orthorhombic TiSiO4 in Pnc2 (ε_biax = -2% in the (001) plane) was studied in GGA-PBE, where its hole mass (harmonic mean over directions) equals 1.692 m_e, its energy relative to the unstrained cell equals 13.01 meV/atom and its mean in-plane stress, positive in tension equals -10.94 GPa.
rhombohedral Ga4Br7 in R-3m (biaxially strained by +1.5% in the (0001) plane, cell otherwise fixed) was studied in GGA-PBEsol, where its hole mass (harmonic mean over directions) equals 2.124 m_e, its energy relative to the unstrained cell equals 1.325 meV/atom and its mean in-plane stress, positive in tension equals 0.475 GPa.
Within revPBE, rhombohedral AgCuBr2 in R3m (uniaxially strained by +0.75% along [0001]) is found to have a hole mass (harmonic mean over directions) of 0.924 m_e, an energy relative to the unstrained cell of 0.152 meV/atom and a uniaxial stress, positive in tension of 0.226 GPa.
γ-Si3N4 in Fd-3m was studied in GFN1-xTB (tight binding), where its hole mass (harmonic mean over directions) equals 0.898 m_e.
CsRbSiBrI5 in Imm2 (+1.6% biaxial strain in the (001) plane) was studied in GGA-PBEsol (remark: doubtful: the gap is so narrow that the bands may be inverted), where its hole mass (harmonic mean over directions) equals 0.731 m_e.
monoclinic ordered InSe0.25S0.75 in Pm (+1.2% shear deformation between [001] and [010]) was studied in GGA-PBEsol, where its hole mass (harmonic mean over directions) equals 0.301 m_e, its energy relative to the unstrained cell equals 0.169 meV/atom and its shear stress equals 0.264 GPa.
Al6PAs2Sb3 in P3m1 was studied in r2SCAN meta-GGA, where its hole mass (harmonic mean over directions) equals 0.291 m_e.
tetragonal RbKMnF4 in I4mm (ε_biax = -1.5% in the (100) plane) was studied in GGA-PBE, where its hole mass (harmonic mean over directions) equals 1.252 m_e, its largest spin moment on one atom equals 4.460 μB, its energy relative to the unstrained cell equals 2.425 meV/atom and its mean in-plane stress, positive in tension equals -1.311 GPa.
Within GGA-PBEsol, monoclinic Mg3Zn5S4Se4 in Pm (uniaxial ε_[010] = +1.5%, ε_⊥ = 0) is found to have a hole mass (harmonic mean over directions) of 0.385 m_e, an energy relative to the unstrained cell of 1.296 meV/atom and a uniaxial stress, positive in tension of 1.408 GPa.
GeSiN2O in P21 (-1.5% biaxial strain in the (100) plane) was studied in GLLB-SC (remark: doubtful), where its hole mass (harmonic mean over directions) equals 2.038 m_e.
Within GGA-PBEsol, monoclinic Hf2SiN4 in Cc is found to have a hole mass (harmonic mean over directions) of 2.070 m_e.
elpasolite Cs2AgInCl6 (ε_biax = +1.5% in the (001) plane) was studied in GGA-PBEsol (remark: doubtful), where its hole mass (harmonic mean over directions) equals 0.686 m_e.
Within r²SCAN+D4, monoclinic BiBr in C2/m is found to have a hole mass (harmonic mean over directions) of 0.468 m_e.
K2AgNbS4 in Fddd was studied in r2SCAN meta-GGA, where its hole mass (harmonic mean over directions) equals 1.447 m_e.
trigonal YBiIn2O6 in P-3m1 (ε_biax = +3% in the (0001) plane) was studied in GGA-PBEsol, where its hole mass (harmonic mean over directions) equals 1.775 m_e, its energy relative to the unstrained cell equals 15.27 meV/atom and its mean in-plane stress, positive in tension equals 5.340 GPa.
orthorhombic AgNO2 in Imm2 (uniaxial ε_[100] = +2.4%, ε_⊥ = 0) was studied in DFT-LDA, where its hole mass (harmonic mean over directions) equals 1.359 m_e, its energy relative to the unstrained cell equals 0.841 meV/atom and its uniaxial stress, positive in tension equals 0.867 GPa.